Computed values

transition-state theory on ωB97M-V//r²SCAN+rVV10 run on α-cristobalite SiO2(101) with 4.9 single silanols per nm², reaction O-Hf(C5H5)(NMe2)2* + H → O-Hf(C5H5)(NMe2)(NMeCH2)* + H2 (hydrogen abstraction by a radical; following O-H* + HfCp(NMe2)3 → O-Hf(C5H5)(NMe2)2* + HNMe2; the grafted Hf is bonded to one O of the surface), 1.63 nm² cell (remark: not checked against measurements) finished: lg(r/s⁻¹) per free surface site, gas → TS, 1 Torr, 100 °C = 3.0, lg(r/s⁻¹) per free surface site, gas → TS, 1 Torr, 200 °C = 3.5, lg(r/s⁻¹) per free surface site, gas → TS, 1 Torr, 300 °C = 3.9, lg(r/s⁻¹) per free surface site, gas → TS, 1 Torr, 400 °C = 4.1
transition-state theory on rev-vdW-DF2//r²SCAN+rVV10 run on (001)-oriented silicon with a chemisorbed hydrogen adlayer (2×1 reconstruction), reaction SnCl2(g) + H* → SnHCl2* (insertion in a surface bond) at a surface Si atom, cell area 2.36 nm² (remark: not checked against measurements) finished: log_10 r for barrier crossing from the gas phase (r in s⁻¹ per unoccupied site, p = 1 Torr, T = 400 °C) = -5.5, log_10 r for barrier crossing from the gas phase (r in s⁻¹ per unoccupied site, p = 1 Torr, T = 600 °C) = -3.8, log_10 r for barrier crossing from the gas phase (r in s⁻¹ per unoccupied site, p = 1 Torr, T = 800 °C) = -2.7, log_10 r for barrier crossing from the gas phase (r in s⁻¹ per unoccupied site, p = 1 Torr, T = 1000 °C) = -1.9, log10 k for the surface reaction of the adsorbed reactant (k in s⁻¹, 400 °C) = 1.9, log10 k for the surface reaction of the adsorbed reactant (k in s⁻¹, 600 °C) = 4.4
transition-state theory on RPBE//r²SCAN+rVV10 run on bare Ge(001)-2×1 surface, reaction SiH3Cl(g) → SiH2Cl* + H* (dissociative adsorption) at the two atoms of one dimer (bare Ge and bare Ge), 2.56 nm² supercell (remark: r2SCAN+rVV10 missed its lab check on barriers) finished: lg(r/s⁻¹) per free surface site, gas → TS, 1 Torr, 300 °C = -4.1, lg(r/s⁻¹) per free surface site, gas → TS, 1 Torr, 400 °C = -3.2, lg(r/s⁻¹) per free surface site, gas → TS, 1 Torr, 500 °C = -2.5
transition-state theory on RPBE//r²SCAN+rVV10 run on β-Si3N4(0001) with 6.0 NH2 and 6.0 NH per nm², etch step (*N)2(*NH)Si(CH3) + HF(g) → (*N)2SiF(CH3)···*NH2 (HF adding across the Si-N back bond (to *NH)), 1.50 nm² cell (remark: r2SCAN+rVV10 missed its lab check on barriers; a higher saddle may lie on the way) finished: common logarithm of the rate in s⁻¹ per empty site for crossing the barrier from the gas at 1 Torr and 250 °C = -10.6, common logarithm of the rate in s⁻¹ per empty site for crossing the barrier from the gas at 1 Torr and 600 °C = -5.4, log₁₀ of the surface reaction rate constant k (s⁻¹) from the adsorbed state at 25 °C = -17.5, log₁₀ of the surface reaction rate constant k (s⁻¹) from the adsorbed state at 250 °C = -4.6, log₁₀ of the surface reaction rate constant k (s⁻¹) from the adsorbed state at 600 °C = 2.2
transition-state theory on ωB97M-V//r²SCAN+rVV10 with a CCSD(T) cluster correction run on Si(001) surface with a 2×1 surface unit cell and H termination, reaction Si2H6(g) + H* → Si2H5* + H2(g) (exchange with a surface group; the molecule's Si atom gives one of its own H atoms to the leaving group, and takes the surface's) at a surface Ge atom next to Si, 2.36 nm² supercell (remark: not checked against measurements) finished: lg(r/s⁻¹) per free surface site, gas → TS, 1 Torr, 400 °C = -11.0, lg(r/s⁻¹) per free surface site, gas → TS, 1 Torr, 600 °C = -7.5, lg(r/s⁻¹) per free surface site, gas → TS, 1 Torr, 800 °C = -5.3, lg(r/s⁻¹) per free surface site, gas → TS, 1 Torr, 1000 °C = -3.8, log10 k (s⁻¹) for barrier crossing from the adsorbed state, 400 °C = -3.6, log10 k (s⁻¹) for barrier crossing from the adsorbed state, 600 °C = 0.4
transition-state theory on HSE06-D3(BJ)//r²SCAN+rVV10 run on six-coordinate site of α-AlF3(01-12), ligand transfer F* + BCl3 → Cl* + BFCl2, which hands Cl to a top Al atom (originally bonded to 6 F; already with 2 Cl in place of as many F), 1.92 nm² supercell (remark: r2SCAN+rVV10 missed its lab check on barriers; a higher saddle may lie on the way; the barrier may be largely the molecule's release from another site; the products lie above the transition state) finished: log10 of the pseudo-first-order rate constant in s⁻¹ per free site, from the gas at 1 Torr and 150 °C = -19.5, log10 of the pseudo-first-order rate constant in s⁻¹ per free site, from the gas at 1 Torr and 250 °C = -15.5, log10 of the pseudo-first-order rate constant in s⁻¹ per free site, from the gas at 1 Torr and 350 °C = -12.8, log10 k (k in s⁻¹) at 150 °C, starting from the adsorbed state = -18.8, log10 k (k in s⁻¹) at 250 °C, starting from the adsorbed state = -12.6, log10 k (k in s⁻¹) at 350 °C, starting from the adsorbed state = -8.4
transition-state theory on r²SCAN+rVV10 run on (0001)-oriented 4H-SiC in which every outermost silicon atom carries one hydrogen atom, etch step (*C)3SiH + HCl(g) → (*C)2SiHCl + *CH (HCl breaking the Si-C back bond), cell area 0.98 nm² (remark: this method missed its lab check on barriers; on the hexagonally stacked one of this polytype's two terraces) finished: common logarithm of the rate in s⁻¹ per empty site for crossing the barrier from the gas at 1 Torr and 25 °C = -40.2, common logarithm of the rate in s⁻¹ per empty site for crossing the barrier from the gas at 1 Torr and 250 °C = -21.8, common logarithm of the rate in s⁻¹ per empty site for crossing the barrier from the gas at 1 Torr and 600 °C = -11.8, log₁₀ of the surface reaction rate constant k (s⁻¹) from the adsorbed state at 25 °C = -34.1